Pb4Sn2Mg2Te3S5 (P1); HSE06 hybrid DFT; ΔH$_f$ -0.60 eV/atom
CaCdC$_4$N$_4$S$_4$ (C2, no. 5); DFT-LDA (remark: doubtful: it includes the strain energy of another functional's geometry); ΔH$_f$ -0.18 eV/atom